Simulation summary

compound & symmetry & case & method & result \\
\hline
Sb$_{12}$Se$_2$Te$_{21}$ & R3 & middle one of the dopant pairs & rVV10 & lattice constant a 11.71 Å; lattice constant c 29.36 Å; shortest distance between the two Se atoms 5.311 Å \\
RbAgPtF6 & P312 & O substituting for F, 5.56% O & r²SCAN & mean distance from the doped site to its nearest neighbour 1.890 Å; change in volume per atom -4.261 % \\
CuGeO$_3$(010) & P2$_1$/c & 6.8 Å thick film & HSE06 & ionization potential 8.1 eV \\
TaHfK$_2$O$_6$ & Fm$\bar{3}$m & neutral hafnium vacancy defect, 40-site supercell, all Δμ = 0 relative to the elemental phases & r²SCAN+D3(BJ)-ATM & formation energy 19.8 eV \\